{"formula": "HfSe2", "case": "freestanding sheet", "xc": "PW91", "electron band mass [m_0]": 0.34}
{"formula": "Co2Ag3Cu", "sg": "P2/m", "xc": "DFT (PBE)", "average DOS within approximately ±0.2 eV of the Fermi level [states/eV per atom]": 0.881, "spin polarisation of the electronic states near the Fermi level [%]": -66.03, "highest spin magnetic moment among all atomic sites [μ_B]": 1.746}